{"compound": "the product complex of the gas-phase protolysis Ni(CH2CHCH2)2 + HBr → Ni(CH2CHCH2)Br + CH3CHCH2", "system": "singlet", "method": "ωB97X-D3(BJ)", "Ni-C internuclear distance for the bond broken in going from reactants to products [Å]": 2.11, "MBO(Ni–C) for the bond broken during the reaction": 0.91, "H-Br internuclear distance for the bond broken in going from reactants to products [Å]": 3.69, "MBO(H–Br) for the bond broken during the reaction": 0.00, "separation of the nickel and bromine atoms between which the reaction forms a bond [Å]": 2.31, "nickel-bromine bond order from Mayer analysis for the bond that the reaction forms": 0.79}
{"compound": "reactant complex of the gas-phase protolysis NiCp2 + CH3SH → Ni(CH3S)Cp + CpH", "system": "multiplicity = 3", "method": "ωB97X-D3(BJ)", "Ni-C internuclear distance for the bond broken in going from reactants to products [Å]": 2.19, "MBO(Ni–C) for the bond broken during the reaction": 1.90, "H-S internuclear distance for the bond broken in going from reactants to products [Å]": 1.34, "MBO(H–S) for the bond broken during the reaction": 0.95, "separation of the nickel and sulfur atoms between which the reaction forms a bond [Å]": 4.34, "nickel-sulfur bond order from Mayer analysis for the bond that the reaction forms": 0.00}